Computed values

Mg$_2$NiAu (No. 225) was studied in PBEsol, where its bulk modulus equals 97 GPa.